Calculated properties

AlGeTe3, point defect Ga_Ge in a sheet, 1-in-4 replacement
functional: LDA
density of states within about 0.4 eV of the Fermi level: 0.402 states/eV per atom

RhSrBaGe (space group R3m, no. 160), point defect V_Ba^{×}, calculated in a cell of 28 atoms
functional: HSE06
density of states within about 0.4 eV of the Fermi level: 0.760 states/eV per atom

Sc4Bi4Te3Se (space group I4mm)
functional: PBEsol
density of states within about 0.4 eV of the Fermi level: 0.358 states/eV per atom

Sn2Co2Cu (space group Pmma, no. 51), point defect Al_Sn (6-fold site), 25% Al doping
functional: BLYP
density of states within about 0.4 eV of the Fermi level: 0.741 states/eV per atom
spin polarisation near the Fermi level: -9.54 %
net spin moment of the cell: 1.027 μB
largest spin moment on one atom: 0.328 μB

Pd4La2GeAs3 (space group C222, no. 21), point defect P_As (5-fold site), 1-in-9 replacement
functional: r2SCAN
density of states within about 0.4 eV of the Fermi level: 0.406 states/eV per atom

In (space group P6_3/m, no. 176)
functional: PBEsol
density of states within about 0.4 eV of the Fermi level: 0.478 states/eV per atom

Ti6InBi (space group Pm-3), neutral Ti-on-In antisite, 32-atom cell
functional: r2SCAN+SOC
density of states within about 0.4 eV of the Fermi level: 1.306 states/eV per atom

SnV3 (space group P4/mmm, no. 123), point defect Vac_Sn^{×}, calculated in a cell of 32 atoms
functional: HISS
density of states within about 0.4 eV of the Fermi level: 0.564 states/eV per atom